crystal; case; method; electron affinity [eV]
ordered Sc₀.₅Al₀.₅N; (110) thin film, thickness ≈ 8 Å, indexed as {100} in the underlying cubic cell, Ga substituted for the outermost Sc; HSEsol; 3.2